Calculated properties

With PBEsol + Kubo-Greenwood, we obtain for random substitution of ruthenium by niobium in Ru in No. 194 (3.1 per 100 lattice sites, atoms at rest, averaged over directions) a residual (zero-temperature) resistivity of 7.5 μΩ·cm and a residual resistivity per unit defect concentration of 2.4 μΩ cm per % of sites.

With LDA + Kubo-Greenwood on PBEsol geometries, we obtain for random substitution of tungsten by tantalum in W in No. 229 (25.0 per 100 lattice sites, atoms at rest, averaged over directions) (remark: the extrapolation to zero broadening is over 20% unsure; spin-orbit coupling, which is left out, would probably raise it) a residual (zero-temperature) resistivity of 5.3 μΩ·cm and a residual resistivity per unit defect concentration of 0.21 μΩ cm per % of sites.